Calculated properties

rev-vdW-DF2 gives the decomposition of surface-bound MoO(C<sub>6</sub>H<sub>6</sub>) to surface-bound Mo(C<sub>6</sub>H<sub>6</sub>) and O on Mo(110) already carrying 10.7 O adatoms per nm² (1.12 nm² of surface per periodic cell) (remark: this method missed its lab check on clean surfaces' barriers; the layer has a lower arrangement that the search missed; the barrier may be far too high, as the path may not begin at the reactant's lowest pose; the layer rearranges into a higher form than its reference, and a lower one may exist; only an estimate, as no saddle converged; it binds differently on the clean surface) a TS energy shift, covered minus clean surface, gas-referenced of 1.94 eV.
r2SCAN+rVV10//rev-vdW-DF2 gives the reaction Ni(acac)2* → Ni(CH3C(O)CC(CH3)O)(acac)* + H* on Al/Ni-terminated NiAl(110) precovered with 7.3 CH3 per nm² (1.64 nm² cell, acac: acetylacetonate) (remark: the same calculation in rev-vdW-DF2 missed its lab check on clean surfaces' barriers; it binds differently on the clean surface) a TS energy shift, covered minus clean surface, gas-referenced of 1.15 eV.